Simulation summary

Formula	Space group	System	Method	Result
In4AgTa5	P4/mmm	at 16 GPa	GGA-PBEsol	DOS near EF (about ±0.2 eV) 0.522 states/eV per atom
RhCoFeV	Pmmm	-	DFT-LDA	DOS near EF (about ±0.2 eV) 0.892 states/eV per atom; average Fermi velocity 3.285 10⁵ m/s; spin polarisation of the electronic states near the Fermi level -15.49 %; maximum local spin moment 1.374 μB